Simulation summary

## ordered Zn<sub>0.5</sub>Cd<sub>0.25</sub>Hg<sub>0.25</sub>As<sub>2</sub> in C222
WC results
remark: doubtful: it includes the strain energy of another functional's geometry
energy relative to the composition-weighted average of ZnCdAs<sub>4</sub> and ZnHgAs<sub>4</sub> in their F222 forms: 0.717 meV per atom